DFT-r2SCAN predicts that CsCl-type YZn (+2% biaxial strain in (111), no Poisson relaxation) (remark: without LO-TO splitting) has a top zone-centre optical mode of 145 1/cm.